First-principles data

| Crystal | Space group | Theory | Remark | Result |
|---|---|---|---|---|
| InRhCa | Pnma, No. 62 | r2SCAN | - | one-dimensional r.m.s. amplitude of vibration of calcium atoms at 0 K 0.054 Å; one-dimensional r.m.s. amplitude of vibration of rhodium atoms at 0 K 0.042 Å; one-dimensional r.m.s. amplitude of vibration of indium atoms at 0 K 0.039 Å |
| RhCuLa2O6 | R-3, No. 148 | r2SCAN | may be too low, without LO-TO splitting | upper limit of the phonon spectrum 583 cm⁻¹ |